Calculated properties

DFT (PBEsol) gives the (110) surface of LaSb2 in Cmce (4.4 Å film) a mean density of states in a window of roughly ±0.2 eV centred on E_F of 0.253 states/eV per atom.
SCAN gives hcp zirconium a mean density of states in a window of roughly ±0.2 eV centred on E_F of 0.876 states/eV per atom and a ⟨v_F⟩ of 3.757 10⁵ m/s.
DFT (PBE) gives a thin film exposing the (100) face of ordered PtGe0.5Si0.5 (film thickness ca. 8 Å, Miller indices {110} in the underlying tetragonal lattice, Ta substitution at the outermost Ge positions) a mean density of states in a window of roughly ±0.2 eV centred on E_F of 0.441 states/eV per atom.
PW91 gives Rh2CoNi2Al5 in C2/m a mean density of states in a window of roughly ±0.2 eV centred on E_F of 0.464 states/eV per atom.
PW91 gives the (11-20) surface of BiPd in P63/mmc (10.7 Å film) (remark: doubtful) a mean density of states in a window of roughly ±0.2 eV centred on E_F of 0.543 states/eV per atom.
DFT (PBEsol) predicts that the WVSi4 (0 1 0) surface in Cmmm (t_film = 3.9 Å) has a mean density of states in a window of roughly ±0.2 eV centred on E_F of 1.191 states/eV per atom.
optB88-vdW gives the MoWC (11-20) surface in R3m (t_film = 7.5 Å) a mean density of states in a window of roughly ±0.2 eV centred on E_F of 0.732 states/eV per atom.
DFT (PBE) gives the PdPtCo2 (1 1 0) surface in Pmmm (t_film = 8.7 Å) a mean density of states in a window of roughly ±0.2 eV centred on E_F of 1.258 states/eV per atom, a spin polarization near E_F of -73.24 % and a largest local spin magnetic moment μ_spin of 1.975 Bohr magnetons.
AM05 predicts that the cubic GaMo4S8 (0 0 1) surface (t_film = 4.8 Å) has a mean density of states in a window of roughly ±0.2 eV centred on E_F of 0.389 states/eV per atom and a largest local spin magnetic moment μ_spin of 0.000 Bohr magnetons.
DFT (r2SCAN) gives the (001) surface of HfZrN2 in I41/amd (6.8 Å film) a mean density of states in a window of roughly ±0.2 eV centred on E_F of 0.349 states/eV per atom.
BLYP predicts that TiYSi in P4/nmm has a mean density of states in a window of roughly ±0.2 eV centred on E_F of 1.109 states/eV per atom and a largest local spin magnetic moment μ_spin of 0.001 Bohr magnetons.
DFT (PBE) gives the rock-salt scandium mononitride (1 1 0) surface (t_film = 7.9 Å) a mean density of states in a window of roughly ±0.2 eV centred on E_F of 0.113 states/eV per atom.
DFT (PBE) gives the FeB-type hafnium monosilicide (1 0 0) surface (t_film = 6.9 Å) a mean density of states in a window of roughly ±0.2 eV centred on E_F of 0.487 states/eV per atom.
DFT (PBE) predicts that the PtCoGeSi (1 0 0) surface in P21 (t_film = 4.8 Å) has a mean density of states in a window of roughly ±0.2 eV centred on E_F of 0.874 states/eV per atom.
DFT (PBE) gives the AlMn2Sb (0 0 1) surface in P21 (t_film = 9.9 Å) a mean density of states in a window of roughly ±0.2 eV centred on E_F of 0.659 states/eV per atom, a spin polarization near E_F of -38.33 % and a largest local spin magnetic moment μ_spin of 3.351 Bohr magnetons.
DFT-LDA gives a thin film exposing the (110) face of BiNa (around 12 Å thick, {100} surface in the parent cubic setting, substitutional Cd on the outermost Na sites) (remark: doubtful) a mean density of states in a window of roughly ±0.2 eV centred on E_F of 0.370 states/eV per atom.
optB88-vdW gives the (100) surface of CoPd in Pmmn (5.3 Å film) a mean density of states in a window of roughly ±0.2 eV centred on E_F of 1.033 states/eV per atom, a spin polarization near E_F of -73.54 % and a largest local spin magnetic moment μ_spin of 2.027 Bohr magnetons.
PBEsol+D3(BJ) predicts that a thin film exposing the (0001) face of elemental silver (Ag) (approximately 7 Å thick) (remark: doubtful) has a mean density of states in a window of roughly ±0.2 eV centred on E_F of 0.313 states/eV per atom.
DFT (PBEsol) predicts that TaWTiC3 in P3m1 has a mean density of states in a window of roughly ±0.2 eV centred on E_F of 0.342 states/eV per atom.
DFT (PBE) predicts that ordered InP0.5Sb0.5 in R3m (remark: doubtful) has a mean density of states in a window of roughly ±0.2 eV centred on E_F of 0.045 states/eV per atom.
DFT-LDA gives a two-dimensional (2D) nanosheet of ZrNbS2Te2 in P2/m (2-layer-thick film) (remark: doubtful: the k-mesh, or the interpolation on it, may be too coarse) a mean density of states in a window of roughly ±0.2 eV centred on E_F of 0.592 states/eV per atom.
DFT (PBEsol) gives a thin film exposing the (110) face of NiMo (around 11 Å thick, {100} surface in the parent cubic setting, substitutional Ag on the outermost Ni sites) a mean density of states in a window of roughly ±0.2 eV centred on E_F of 0.788 states/eV per atom.
vdW-DF predicts that the (100) surface of Ag2CuSn in Pmn21 (4.6 Å film) (remark: doubtful) has a mean density of states in a window of roughly ±0.2 eV centred on E_F of 0.499 states/eV per atom.
DFT (PBE) gives manganese bismuth (MnBi) in P63/mmc a mean density of states in a window of roughly ±0.2 eV centred on E_F of 0.477 states/eV per atom, a spin polarization near E_F of 1.16 % and a largest local spin magnetic moment μ_spin of 3.537 Bohr magnetons. Measurements on it find an ordered moment of 4 μB (low-temperature phase, NiAs type, for Mn, 10 K, neutron diffraction).